Simulation summary

Within DFT-HSE06, B on Si's site next to Cl on C's site in 4H-SiC in P63mc (in its lowest form at each charge) (remark: not checked against measurements) is found to have a (+2/+1) charge transition level above the VBM at -1.5% hydrostatic volume change of 2.196 eV, a (+2/+1) charge transition level above the VBM at +1.5% hydrostatic volume change of 2.160 eV, a (+2/+1) charge transition level above the VBM at -2% biaxial strain in the (001) plane of 2.147 eV, a (+2/+1) charge transition level above the VBM at +2% biaxial strain in the (001) plane of 2.010 eV, a CTL (+2/+1) from the valence band edge at -1% strain, [100] uniaxial loading, most favourable orientation of 2.127 eV and a CTL (+2/+1) from the valence band edge at +1% strain, [100] uniaxial loading, most favourable orientation of 2.121 eV.
Within DFT-HSE06, F substituting for N next to a vacancy on the Ga sublattice (FN–VGa) in wurtzite gallium mononitride (in its lowest form at each charge) (remark: the spin is unsure; not checked against measurements) is found to have a (+1/0) charge transition level above the VBM at -1.5% hydrostatic volume change of 1.103 eV, a (+1/0) charge transition level above the VBM at +1.5% hydrostatic volume change of 1.137 eV, a (+1/0) charge transition level above the VBM at -2% biaxial strain in the (001) plane of 0.982 eV, a (+1/0) charge transition level above the VBM at +2% biaxial strain in the (001) plane of 1.087 eV, a CTL (+1/0) from the valence band edge at -1% strain, [100] uniaxial loading, most favourable orientation of 1.061 eV and a CTL (+1/0) from the valence band edge at +1% strain, [100] uniaxial loading, most favourable orientation of 1.101 eV.
S on C's site next to S on C's site in C in Fd-3m (in its lowest form at each charge) was studied in DFT-HSE06, where its (+1/0) charge transition level above the VBM at -1.5% hydrostatic volume change equals 3.223 eV, its (+1/0) charge transition level above the VBM at +1.5% hydrostatic volume change equals 3.210 eV, its charge transition level ε(+1/0) relative to the VBM at -2% biaxial strain in the (001) plane, most favorable defect orientation equals 3.242 eV, its charge transition level ε(+1/0) relative to the VBM at +2% biaxial strain in the (001) plane, most favorable defect orientation equals 3.263 eV, its CTL (+1/0) from the valence band edge at -1% strain, [110] uniaxial loading, most favourable orientation equals 3.134 eV and its CTL (+1/0) from the valence band edge at +1% strain, [110] uniaxial loading, most favourable orientation equals 3.279 eV.
Within DFT-HSE06, Be substituting for Ga next to Li substituting for Ga (BeGa–LiGa) in β-gallium sesquioxide in C2/m, monoclinic (in its lowest form at each charge) (remark: the supercell may bias an open shell's anisotropy; not checked against measurements) is found to have a (-1/-2) charge transition level above the VBM at -1.5% hydrostatic volume change of 1.834 eV, a (-1/-2) charge transition level above the VBM at +1.5% hydrostatic volume change of 1.935 eV, a (-1/-2) charge transition level above the VBM at -2% biaxial strain in the (001) plane of 1.882 eV, a (-1/-2) charge transition level above the VBM at +2% biaxial strain in the (001) plane of 1.818 eV, a thermodynamic transition level ε(-1/-2) relative to the valence band maximum, uniaxial stress along [100] giving -1% strain of 1.914 eV and a thermodynamic transition level ε(-1/-2) relative to the valence band maximum, uniaxial stress along [100] giving +1% strain of 1.854 eV.
Within DFT-HSE06, Sc substituting for Al next to a vacancy on the Al sublattice (ScAl–VAl) in wurtzite aluminium nitride in P6$_3$mc, hexagonal (in its lowest form at each charge) (remark: not checked against measurements) is found to have a (-1/-2) charge transition level above the VBM at -1.5% hydrostatic volume change of 2.441 eV, a (-1/-2) charge transition level above the VBM at +1.5% hydrostatic volume change of 2.396 eV, a (-1/-2) charge transition level above the VBM at -2% biaxial strain in the (001) plane of 2.693 eV, a (-1/-2) charge transition level above the VBM at +2% biaxial strain in the (001) plane of 2.128 eV, a CTL (-1/-2) from the valence band edge at -1% strain, [100] uniaxial loading, most favourable orientation of 2.462 eV and a CTL (-1/-2) from the valence band edge at +1% strain, [100] uniaxial loading, most favourable orientation of 2.358 eV.